With hybrid DFT (HSE06), we obtain for oxygen vacancy near the Si4O5N2/Si(001) interface (2.8 Å deep in amorphous Si4O5N2 measured from interface 1, site bonded to 2 Si atoms, Fermi level at the VBM of Si, O2 molecules as reservoir) (remark: one site in one model; not checked against measurements) a formation energy (charge +2) of 6.87 eV and a formation energy (charge +1) of 6.59 eV.
With rev-vdW-DF2, we obtain for solid-phase Pd(acac)2 (acac = acetylacetonate) (molecular crystal, SG P21/c, 2 f.u./primitive cell) a density of 1.912 g/cm³, a lattice constant along the unique axis of 5.432 Å and a lowest optical phonon wavenumber at Γ of 45 cm-1.
Calculations on an isolated system of one neutral scandium atom and one neutral palladium atom (lowest state found, classical two-body scattering using the repulsive portion of V(R), COM collision energy) with scalar-relativistic PBE0 (remark: not checked against measurements) yield a momentum-transfer cross section (at 100 eV) of 3.80 Å², a momentum-transfer cross section (at 300 eV) of 2.41 Å², a momentum-transfer cross section (at 1000 eV) of 1.35 Å² and a momentum-transfer cross section (at 3000 eV) of 0.688 Å².
With r2SCAN+rVV10, we obtain for the reaction Ru(tmm)(CO)3 → Ru(tmm)(CO)2* + CO (Ru(tmm)(CO)3 = tricarbonyl(trimethylenemethane)ruthenium) at a full inhibitor layer of butylphosphonic acid (bound by BuPO3H2 + OH* → PC4H10O3* + H2O; 1.4 per nm²) on native oxide of tungsten, modeled as amorphous WO3 with 4.1 OH per nm² (simulation cell cross-section 1.46 nm²) (remark: not checked against measurements; one patch of a glass that a learned potential made) a reaction energy (from the separated reactants to the adsorbed products) of 0.63 eV and a reaction energy (from the separated reactants to the separated products) of 0.86 eV.
Calculations on Al(C2H5)Br adsorbed on Al-terminated Al3Ta(110) with rev-vdW-DF2 yield a C-C bond length within the adsorbate of 1.54 Å.
Calculations on InGaZnO4 (R3m) with Zr on 25% of the Ga sites (3.1×10²¹ cm⁻³) (crystal with Ga and Zn in separate layers, periodic array of neutral dopants, at the undoped r2SCAN lattice, no spin-orbit coupling) with DFT (r2SCAN) (remark: the same calculation in HSE06 missed its lab check) yield a calculated change in the band gap (undoped host with as many electrons in jellium) of -0.003 eV, a rise of the absorption edge (undoped host with as many electrons in jellium) of 1.999 eV, an optical effective mass (undoped host with as many electrons in jellium) of 0.656 m_e and a unscreened plasma energy (undoped host with as many electrons in jellium) of 2.54 eV.
Calculations on one Pt atom on free-standing monolayer h-BN with a Stone-Wales defect (at the transition state for passing through) with r2SCAN+rVV10 (remark: the atom heals the defect) yield a height above the sheet's mid-plane of 0.31 Å, a Bader charge of Pt of -1.05 e, a Hirshfeld moment of Pt of 0.00 μB, a net spin moment of 0 μB, a shortest Pt-B distance of 1.89 Å and a deformation energy of the sheet of 5.81 eV.
With transition-state theory on r2SCAN+rVV10, we obtain for a single Mo adatom on clean Si(100)-p(2×2) with buckled dimers (remark: this method missed its lab check on barriers; it lies within the top layers, so is no ordinary adatom; probably depends on the cell's size; assumes that the spin changes freely along the path) a rate per path of hopping in the easiest direction (25 °C) of 2e-09 s⁻¹, a rate per path of hopping in the easiest direction (100 °C) of 5.2e-05 s⁻¹, a rate per path of hopping in the easiest direction (250 °C) of 5.6 s⁻¹ and a rate per path of hopping in the easiest direction (400 °C) of 3500 s⁻¹.